Calculated properties

optB88-vdW//rev-vdW-DF2 gives the dissociation of adsorbed SiHCl2 into adsorbed SiCl2 and H on Mo/Si-terminated tetragonal MoSi2(110) (remark: the same calculation in rev-vdW-DF2 missed its lab check) an Ea from the adsorbed reactant of 0.47 eV.

transition-state theory on HSE06-D3(BJ)//r2SCAN+rVV10 gives the etch step (*Ge)(*GeH)(*Si)SiF + HF(g) → (*Ge)(*Si)SiF2 + *GeH2 (HF breaking the Si-Ge dimer bond) on Si0.5Ge0.5(100) 2×1 with a single H bonded to each dimer atom (initial Si site coordination: 1 F at 1.61 Å + 1 Si at 2.36 Å + 2 Ge at 2.39/2.45 Å, A_cell = 1.22 nm²) (remark: r2SCAN+rVV10 missed its lab check on barriers; one random arrangement of the alloy) a common logarithm of the reaction frequency per free site in s⁻¹ at 25 °C, gas supplied at 1 Torr of -15.7, a common logarithm of the reaction frequency per free site in s⁻¹ at 250 °C, gas supplied at 1 Torr of -7.6, a common logarithm of the reaction frequency per free site in s⁻¹ at 600 °C, gas supplied at 1 Torr of -3.2, a log10(k/s⁻¹) from the adsorbed state at 25 °C of -11.1, a log10(k/s⁻¹) from the adsorbed state at 250 °C of -1.0 and a log10(k/s⁻¹) from the adsorbed state at 600 °C of 4.4.

rev-vdW-DF2//r2SCAN+rVV10 gives the reaction Si2Cl6 → SiCl3* + SiCl3* on bare TiN(100) (1.16 nm² cell) (remark: not checked against measurements) a reaction energy before product desorption, relative to the separated reactants, with the surface annealed of -2.89 eV.

r2SCAN meta-GGA gives the P-P pair (P_Si–P_Si) in β-Si3N4 (P6_3/m) (charge 0, Cs symmetry, local vibrational mode: the 2nd highest of 4, mostly of atoms other than the defect's P, in a phonon gap) a proportion of the vibrational mode's kinetic energy carried by an N neighbour 1.70 Å away from the P of the defect (greatest share of 3 such neighbours) of 0.27, a KE(N)/KE(mode) for N at 1.70 Å from defect P (2nd highest ratio of 3 such atoms) of 0.25, a fraction of the mode's kinetic energy on an N atom 1.70 Å from the defect's P (3rd largest fraction among 3 such atoms) of 0.11 and a KE(defect P)/KE(mode) of 0.02.

RPBE on rescaled r2SCAN geometries gives a free-standing 0.72 nm thick (100) film of NiAl (Pm-3m) (5 atomic layers, both faces Al-terminated, with 6.1 Cl atoms/nm² adsorbed in an ordered layer on the top face) a DOS at EF per conductor atom of 0.463 states/(eV atom).

LAK gives BaPtSi (P2_13) (DFT-r2SCAN optimised crystal structure) an areal ballistic conductance for transport normal to the (001) plane of 0.168 ×10¹⁵ S/m², an areal ballistic conductance for transport normal to the (110) plane of 0.177 ×10¹⁵ S/m² and an areal ballistic conductance for transport normal to the (111) plane of 0.180 ×10¹⁵ S/m².

ωB97X-D3(BJ) predicts that gaseous AlClBr⁺ (singlet, cation of: bromochloroaluminium) has a stockholder (Hirshfeld) charge on Al of 0.90 e, a stockholder (Hirshfeld) charge on Cl of 0.01 e and a stockholder (Hirshfeld) charge on Br of 0.10 e.

ωB97M-V//ωB97X-D3(BJ) predicts that the gas-phase dissociative electron attachment e⁻ + SiMe2(OSiMe3)2 → CH3Si(O)(CH3)OSi(CH3)3 + SiMe3⁻ (parent molecule: octamethyltrisiloxane) (remark: not checked against measurements) has a 0 K thermochemical limit for the reaction of 5.05 eV.

ωB97M-V//ωB97X-D3(BJ) gives gaseous Fe(PF3) (name: (trifluorophosphine)iron) (remark: not checked against measurements) a first VDE of the corresponding monoanion of 1.31 eV.

PBE0-D3(BJ) predicts that gaseous Mo(PF3)6 has a magnitude of the dipole moment of 0.01 D, an ε_HOMO of -7.93 eV, a calculated ΔE_HOMO-LUMO of 6.47 eV, an E_ZPE of 170.9 kJ mol⁻¹, an entropy at 298 K and standard pressure of 793 J/(mol K) and a wavenumber of the strongest IR-active mode in the harmonic approximation of 916 cm^-1.

CCSD(T)//ωB97X-D3(BJ) predicts that gaseous InFI (name: fluoroiodoindium) (remark: not checked against measurements; probably a little low, as the bonds to iodine come out too short) has a vertical first electron affinity of 2.70 eV and a first VDE of the corresponding monoanion of 3.52 eV.

ωB97M-V//ωB97X-D3(BJ) predicts that the gas-phase dissociation In(OMe)⁻ → In + OCH3⁻ (remark: not checked against measurements; more diffuse functions might bind the anion more) has a dissociation energy at 0 K of 2.00 eV.

HSE06 ΔSCF gives an O atom (bonded to 2 Si at 1.60 Å with an angle of 156°; 2.9 Å from the defect's centre; 4.6 Å into the amorphous SiO2 from the interface) at an O dangling bond (backed by one Si) with F in place of the O (charge 0; 5.4 Å into the amorphous SiO2 from the interface) in a stack of SiO2/Si(001) stack (structure 3) (remark: atoms' shifts narrowly missed their lab check; one small model of the interface) an O 1s binding energy shift relative to the average inside the defect-free amorphous SiO2 of -0.12 eV.

harmonic transition-state theory on optB88-vdW//rev-vdW-DF2 predicts that the reaction SiH3SiH2* → SiH3* + SiH2* on Ru(0001) (remark: the same calculation in rev-vdW-DF2 missed its lab check on barriers) has a log10 kb (s⁻¹ per site, unit coverages) at 300 °C of 8.3.

DFT (PBEsol) gives polar orthorhombic (Pca21) ZrO2 with Ge on 6.25% of the cation sites and uncompensated vacancies on 1.56% of the O sites (stress-free, one quasi-random Zr30Ge2O63 cell) (remark: not checked against measurements) an a of 5.271 Å, a lattice constant b of 5.039 Å and a c-axis length of 5.075 Å.

ωB97M-V//ωB97X-D3(BJ) predicts that gaseous TaH (name: tantalum monohydride) (remark: a ground state's spin is unsure) has a ΔEel(triplet → quintet) of 0.19 eV.